We ran DFT-PBEsol on MgTiRhPt (P-42m, no. 111) and found that its volume per atom is 14.9 Å³ per atom.